DFT results

AgSnZnZr [Pmmm, no. 47], Ta atom occupying a Zr lattice site, site fraction 1/8 | r2SCAN | unit cell dimension a 4.095 Å | unit-cell parameter b 4.220 Å | c-axis length 4.368 Å | mean dopant-site bond length (CN = 12) 2.948 Å | change in average atomic volume -1.090 %